Computed values

Compound & Symmetry & System & Functional & Result \\
\hline
monoclinic C$_{12}$H$_4$Cl$_4$S$_4$ & P2$_1$/c & at p = 2 GPa & DD-RSH-CAM & calculated direct band gap 4.253 eV \\
rhombohedral Ga$_3$AlN$_3$P & R3m & -0.5% (0001) biaxial strain & HSE06 & strain component in the direction normal to (0001) 0.229 % \\
rhombohedral CO$_2$ & R-3c & - & mBEEF & calculated E$_g$ 7.17 eV \\
Al2GaP2As & I4mm & +0.5% biaxial strain in the (110) plane & HSE06 & calculated E$_g$ 0.00 eV \\